Simulation summary

| Compound | Space group | Theory | Remark | Alloy formation enthalpy from the C2/m parent compounds MgPb4Se5 and MgSn4Se5 [meV/atom] |
|---|---|---|---|---|
| MgSnPb3Se5 | Cm | r²SCANh | doubtful: it includes the strain energy of another functional's geometry | -1.504 |
| MgSn2Pb2Se5 | Cm | r²SCANh | doubtful: it includes the strain energy of another functional's geometry | -1.303 |